TiCuSb (I4/mmm), neutral Cu interstitial, 30-atom cell, from the pure elements by DFT-LDA (remark: doubtful: it includes the strain energy of another functional's geometry) => energy of formation 0.80 eV
ZrCoNiIn (F-43m) by HSE => computed electronic band gap 0.00 eV
TaMo3Se4S2Te2 (Cm) by HSE06+D3(BJ) (remark: doubtful: it includes the strain energy of another functional's geometry) => ΔE_mix vs. Cm TaMo3Se6Te2 and Cm TaMo3S6Te2 1.722 meV/atom
TlCoBiCl6 (P312), (11-20) surface, t_film = 13.4 Å by HISS => E_vac − E_CBM 3.20 eV
MgY2AlN (P4/mmm), C substituting for N, 1 in 8 by HSE => density of states N(E) averaged over approximately E_F ± 0.4 eV 0.178 states/eV per atom
ScAg4 (I4/m), (110) surface, t_film = 4.6 Å by MVS (remark: doubtful) => density of states N(E) averaged over approximately E_F ± 0.2 eV 0.636 states/eV per atom
CaZnIn (P31m) by BEEF-vdW => density of states N(E) averaged over approximately E_F ± 0.4 eV 0.581 states/eV per atom
Nb4BC7 (P-6m2) by r²SCAN (remark: doubtful: the cell and its end members may not have kept one structure) => ΔE_mix vs. P63/mmc NbB2 and P63/mmc NbC2 -63.38 meV/atom